Formula & Space group & System & Theory & Remark & Result \\
\hline
VN (vanadium nitride) & P-6m2, #187 & silver diffusion by exchange with a vacancy, replacing nitrogen, with a nitrogen-site vacancy as its partner & PBEsol on r²SCAN geometries & not checked against measurements; an upper bound; activation energies built on it missed their lab check & migration energy in the (001) plane 3.34 eV; upper-bound activation energy for migration in three dimensions 3.91 eV; E$_{saddle}$,max (solute hops) − E$_{min}$ (solute–vacancy pair) 1.39 eV \\
NiSi$_2$ (nickel disilicide) & Fm-3m, #225 & scandium diffusion by exchange with a vacancy, starting from Sc_Ni + V_Ni, lowest-energy pair with Sc moved to the Si site & PBEsol on r²SCAN geometries & not checked against measurements; an upper bound; activation energies built on it missed their lab check & 3D migration barrier 3.22 eV; E$_{saddle}$,max (solute hops) − E$_{min}$ (solute–vacancy pair) 1.54 eV \\
Ti$_3$SiC$_2$ (titanium silicon carbide) & P6$_3$/mmc, #194 & chromium diffusion by exchange with a vacancy, replacing silicon, with a silicon-site vacancy as its partner & optB86b-vdW on r²SCAN geometries & not checked against measurements; activation energies built on it missed their lab check & migration energy in the (001) plane 0.77 eV; E$_{saddle}$,max (solute hops) − E$_{min}$ (solute–vacancy pair) 0.64 eV \\
Ni-Al compound Ni$_2$Al$_3$ & P-3m1, #164 & rhodium diffusion by exchange with a vacancy, replacing nickel, with a nickel-site vacancy as its partner & RPBE on r²SCAN geometries & not checked against measurements; activation energies built on it missed their lab check & migration energy in the (001) plane 2.50 eV; upper-bound activation energy for migration in three dimensions 2.54 eV; E$_{saddle}$,max (solute hops) − E$_{min}$ (solute–vacancy pair) 2.54 eV \\
TaN & P-6m2 & Au migration by the vacancy mechanism, on N's site, paired with a vacancy of N & PBEsol on r²SCAN geometries & not checked against measurements; activation energies built on it missed their lab check & migration energy in the (001) plane 3.98 eV; upper-bound activation energy for migration in three dimensions 4.55 eV; E$_{saddle}$,max (solute hops) − E$_{min}$ (solute–vacancy pair) 1.59 eV \\
cubic calcium fluoride & - & $\mathrm{Cl_{i}}$ migration, path: the lowest for long-range travel, charge +1 & r2SCAN & not checked against measurements & migration barrier E$_m$ 1.00 eV; pressure derivative of the migration barrier, dE_m/dP -3.7 Å³; biaxial strain sensitivity of the activation energy for migration, (001) plane, tension positive, signed minimum over orientations 11 meV/%; biaxial strain sensitivity of the activation energy for migration, (001) plane, tension positive, signed maximum over orientations 39 meV/%; lowest (signed) strain coefficient of the migration energy among orientations, under uniaxial tension along [110] -22 meV/%; maximum strain derivative of the migration barrier over orientations, uniaxial stress along [110] (tensile strain positive) 43 meV/% \\
diffusion of the interstitial N along the coincidence interface of NiAl(110) with two sheets of graphene & - & matched at 9:20 surface cells, rotated by 30°, graphene strained by 0.8% and -1.2% & r²SCAN+rVV10 & the same calculation in r2SCAN missed its lab check; an idealized interface & migration energy along [001] 1.48 eV; migration energy along [1-10] 1.47 eV; migration barrier along the easiest direction, referenced to bulk 0.92 eV; migration barrier in the easiest direction minus the bulk's, plus the segregation energy -0.91 eV \\
PtAl2 & Fm-3m & Mg migration by the vacancy mechanism, on Al's site, paired with a vacancy of Al & RPBE on r²SCAN geometries & not checked against measurements; activation energies built on it missed their lab check & 3D migration barrier 0.87 eV; E$_{saddle}$,max (solute hops) − E$_{min}$ (solute–vacancy pair) 0.41 eV \\
MoC & P-6m2 & Fe migration by the vacancy mechanism, on Mo's site, paired with a vacancy of Mo & PBEsol on r²SCAN geometries & not checked against measurements; activation energies built on it missed their lab check & migration energy in the (001) plane 3.22 eV; upper-bound activation energy for migration in three dimensions 3.57 eV; E$_{saddle}$,max (solute hops) − E$_{min}$ (solute–vacancy pair) 2.73 eV \\
diffusion of the interstitial N along the coincidence interface of tetragonal MoSi2(110) with N-terminated wurtzite AlN(000-1) & - & matched at 4:9 surface cells, rotated by 0.1°, AlN strained by -2.8% and -3.1% & r2SCAN & this method missed its lab check; an idealized interface & migration energy along [-111] 1.35 eV; E$_m$ in the plane, perpendicular to [-111] 1.35 eV; migration barrier along the easiest direction, referenced to bulk 0.39 eV; migration barrier in the easiest direction minus the bulk's, plus the segregation energy -3.49 eV \\
TiC (titanium carbide) & Fm-3m, #225 & sodium diffusion by exchange with a vacancy, replacing titanium, with a titanium-site vacancy as its partner & PBEsol on r²SCAN geometries & not checked against measurements; a lower path may be missing; activation energies built on it missed their lab check & 3D migration barrier 4.84 eV; E$_{saddle}$,max (solute hops) − E$_{min}$ (solute–vacancy pair) 4.84 eV \\
NbSi$_2$ (niobium disilicide) & P6$_2$22, #180 & indium diffusion by exchange with a vacancy, replacing silicon, with a silicon-site vacancy as its partner & PBEsol on r²SCAN geometries & not checked against measurements; activation energies built on it missed their lab check & migration energy along [001] 0.97 eV; upper-bound activation energy for migration in three dimensions 1.03 eV; E$_{saddle}$,max (solute hops) − E$_{min}$ (solute–vacancy pair) 0.56 eV \\